Computed values

Q: What does transition-state theory on rev-vdW-DF2//r2SCAN+rVV10 give for the reaction O-H* + MoCl5 → O-MoCl4* + HCl on OH- and NH-terminated β-Si$_{3}$N$_{4}$(0001) (6.0 OH/nm², 6.0 NH/nm²) (A = 1.50 nm², P = 10 Pa) (remark: this method missed its lab check on sticking probabilities; a higher saddle may lie on the way; includes a surface proton's move; the slab has a lower form)?
A: The log10 of the net rate per site in s⁻¹ at 150 °C, ignoring competing reactions is -3.9, the log10 of the net rate per site in s⁻¹ at 250 °C, ignoring competing reactions is -2.3, the log10 of the net rate per site in s⁻¹ at 350 °C, ignoring competing reactions is -2.1 and the log10 of the net rate per site in s⁻¹ at 450 °C, ignoring competing reactions is -1.8.